Computed values

[ωB97X-D3(BJ)] gaseous Nb((CH3)3CN)(N(CH3)2)2(OOH): dipole moment = 2.11 D
[ωB97M-V without VV10//ωB97X-D3(BJ)] gaseous MnCp(CO)(OH2), name: aqua(carbonyl)(cyclopentadienyl)manganese (remark: a ground state's spin is unsure): dipole moment = 4.32 D
[ωB97X-D3(BJ)] gaseous RhH2(SiHCl2)(PF3)3: dipole moment = 3.11 D
[rev-vdW-DF2] gaseous Ti2(dmap)2(OiPr)6, from the crystal with space group P-1, 2 formula units per primitive cell, hypothetical packing copied from the Zr analogue, an ordered model of a disordered crystal: dipole moment = 2.79 D, average Ti–O bond length = 1.980 angstrom, average Ti–N bond length = 3.131 angstrom, mean bridged Ti–Ti separation = 2.987 angstrom